DFT results

bare W(110), WCl5 adsorbed on a full inhibitor layer of aniline (bound by aniline → C6H6N* + ½ H2; 2.0 per nm²), 1.48 nm² cell / r2SCAN+rVV10 (remark: the inhibitors move aside, over an unknown barrier) / minimum Cl(molecule)–W(surface) distance: 2.48 Å / closest-contact distance r_min from adsorbate W to surface W: 2.64 Å / height of the precursor's W relative to the undisturbed layer's topmost non-H atom: -0.2 Å / net Bader charge on the adsorbed molecule: -1.82 e